compound	space group	system	functional	defect formation energy of the ionised donor at the conduction band edge [eV]
monoclinic Li₂PbO₂	C2/c	point defect F_O	derived from HSE06, and from the study of a defect (r2SCAN, against HSE06's band edges, with one trapped carrier's self-interaction removed)	1.93
CdInAlGeP4	Pc	Si on Al's site	derived from HSE06, and from the study of a defect (r2SCAN, against HSE06's band edges)	1.36
BaSr3HfTiO8	Amm2	La on Sr's site	derived from HSE06, and from the study of a defect (r2SCAN, against HSE06's band edges, with one trapped carrier's self-interaction removed)	0.21
tetragonal ordered CdSe₀.₂S₀.₈	I4/m	point defect Cl_S	derived from HSE06, and from a hydrogen-like model (on r2SCAN's band mass), and from the study of a defect (r2SCAN, against HSE06's band edges)	-0.50